First-principles data

With r2SCAN+U, we obtain for monoclinic KBa₁₄GdNi₁₆O₃₂ [Pm] a shear elastic modulus of 28 GPa and a modulus of elasticity of 75 GPa. Calculations on triclinic Cu₂Mo₃Se₄ [P1̄] with r2SCAN meta-GGA yield a shear elastic modulus of 25 GPa and a modulus of elasticity of 66 GPa. Calculations on rhombohedral Ni₅SiO₇ [R3m] with r2SCAN+U yield a shear elastic modulus of 103 GPa. With r2SCAN meta-GGA, we obtain for orthorhombic Ba₅Ta₈Te₉ [Cmmm] a shear elastic modulus of 20 GPa and a modulus of elasticity of 52 GPa. Calculations on orthorhombic ScRhGe [Pnma] with r2SCAN meta-GGA yield a shear elastic modulus of 66 GPa and a modulus of elasticity of 173 GPa. With r2SCAN meta-GGA, we obtain for orthorhombic LiIrPd₃CdZn₂ [Cmme] a shear elastic modulus of 57 GPa and a modulus of elasticity of 152 GPa. Calculations on SiS2 [Fdd2] with r2SCAN+rVV10 yield a shear elastic modulus of 17 GPa and a modulus of elasticity of 41 GPa. With r2SCAN+rVV10, we obtain for hexagonal In₂V₃Cl₈ [P6₃mc] a shear elastic modulus of 8 GPa and a modulus of elasticity of 21 GPa. Calculations on monoclinic ScZr₃C₃Br₂ [P2/m] with DFT (PBEsol) yield a shear elastic modulus of 30 GPa and a modulus of elasticity of 75 GPa. Calculations on monoclinic Ti₃BO [P2₁/c] with r2SCAN meta-GGA yield a shear elastic modulus of 143 GPa and a modulus of elasticity of 347 GPa. With r2SCAN+U, we obtain for rhombohedral molybdenum(VI) oxide [R3c] a shear elastic modulus of 26 GPa and a modulus of elasticity of 63 GPa. Calculations on tetragonal In₂AlAs₃ [I4̄m2] with r2SCAN+rVV10 yield a shear elastic modulus of 33 GPa and a modulus of elasticity of 85 GPa. With r2SCAN+rVV10, we obtain for monoclinic Pb₃TiO₈ [P2/c] a shear elastic modulus of 57 GPa and a modulus of elasticity of 152 GPa. With r2SCAN meta-GGA, we obtain for Ta3Au4 [P4/nmm] a shear elastic modulus of 59 GPa and a modulus of elasticity of 161 GPa. With r2SCAN meta-GGA, we obtain for Ti4Au4N3 [R-3m] a shear elastic modulus of 65 GPa and a modulus of elasticity of 175 GPa. With r2SCAN+rVV10, we obtain for monoclinic Cs₂Cu₂TiGeO₆ [P2/c] a shear elastic modulus of 13 GPa and a modulus of elasticity of 36 GPa. With r2SCAN+U, we obtain for KLuCu3Ni3(P2O7)4 [P2] a shear elastic modulus of 50 GPa and a modulus of elasticity of 130 GPa. Calculations on rhombohedral KHf₃O₂N₂ [R3̄m] with r2SCAN+rVV10 yield a shear elastic modulus of 96 GPa and a modulus of elasticity of 243 GPa. With r2SCAN+rVV10, we obtain for RbCu(OH)4 [C2/m] a shear elastic modulus of 15 GPa and a modulus of elasticity of 38 GPa. With r2SCAN meta-GGA, we obtain for triclinic Ag₂Hg₂SiSe₃S₂ [P1] a shear elastic modulus of 13 GPa and a modulus of elasticity of 35 GPa. Calculations on rhombohedral HfAl₈C₇ [R3̄m] with r2SCAN meta-GGA yield a shear elastic modulus of 135 GPa and a modulus of elasticity of 324 GPa. With r2SCAN meta-GGA, we obtain for orthorhombic MgPt₂Ru₂IrO₁₂ [Cmmm] a shear elastic modulus of 94 GPa and a modulus of elasticity of 250 GPa. With r2SCAN meta-GGA, we obtain for orthorhombic CsTlLa₂Th₂Ti₂O₁₂ [Pmma] a shear elastic modulus of 33 GPa and a modulus of elasticity of 85 GPa. Calculations on monoclinic strontium dialuminate [C2/c] with r2SCAN meta-GGA yield a shear elastic modulus of 53 GPa and a modulus of elasticity of 137 GPa. Calculations on Cs2InAlTe4 [C2] with r2SCAN+rVV10 yield a shear elastic modulus of 6 GPa and a modulus of elasticity of 16 GPa. With r2SCAN meta-GGA, we obtain for LaCl3 [Cmcm] a shear elastic modulus of 14 GPa and a modulus of elasticity of 36 GPa. In the lab, Al2TiO5 (Cmcm) shows a Young's modulus of 13 GPa. With r2SCAN meta-GGA, we obtain for monoclinic aluminium titanate [C2/m] a shear elastic modulus of 76 GPa and a modulus of elasticity of 194 GPa. Experimentally, Y2O3 (Ia-3) has a shear modulus of 67 GPa and a Young's modulus of 174 GPa (ceramic). Calculations on Gd2S3-type yttria with r2SCAN meta-GGA yield a shear elastic modulus of 74 GPa and a modulus of elasticity of 193 GPa. With r2SCAN meta-GGA, we obtain for cubic YZr₃N₄ [Pm3̄m] a shear elastic modulus of 161 GPa and a modulus of elasticity of 395 GPa. With r2SCAN+rVV10, we obtain for tetragonal Be₂GeTe₄ [P4̄2c] a shear elastic modulus of 28 GPa and a modulus of elasticity of 70 GPa. Calculations on monoclinic Rb₂SrPbF₆ [P2₁/c] with r2SCAN+U yield a shear elastic modulus of 15 GPa and a modulus of elasticity of 41 GPa. With r2SCAN meta-GGA, we obtain for orthorhombic copper iodide [Pnma] a shear elastic modulus of 16 GPa and a modulus of elasticity of 39 GPa.